First-principles data

Within MACE-MPA-0 (machine-learned potential), AgCo4MnTe5Se3 (Cm) is found to have a bulk elastic modulus of 70 GPa.
Within r²SCAN, TiSiO4 (I41md) is found to have a bulk elastic modulus of 262 GPa.